Simulation summary

Formula; System; Theory; Remark; Log10 of the uptake rate on bare Ge over that on SiO2 (400 °C); Log10 of the uptake rate on bare Ge over that on SiO2 (500 °C); Log10 of the uptake rate on bare Ge over that on SiO2 (600 °C)
bare buckled-dimer Ge(100)-p(2×2) vs a-SiO2 (4.1 OH/nm²); initial uptake of GeCl4 with no inhibitor, at 10 Pa precursor; transition-state theory on rev-vdW-DF2//r²SCAN+rVV10 (no better than guessing on published processes); "this method missed its lab check on sticking probabilities; first steps on ideal surfaces, not a film's selectivity; one patch of a glass that a learned potential made; the reference surface relaxed to a lower form; the slab has a lower form; this approach missed its lab check on selectivity; uptake on SiO2 may be too high"; 5.2; 4.7; 3.9